DFT results

[LDA] Pb2S3Sn in Immm, orthorhombic, Immm starting geometry: heat of formation = -0.6 eV atom⁻¹
[LDA] wurtzite gallium phosphide in P6_3mc, hexagonal: conduction-band effective mass = 0.17 m_0; vs measured: GaP (F-43m): electron mass 0.25 m_e (n-type, cyclotron mass, B along [100], pulsed-field cyclotron resonance)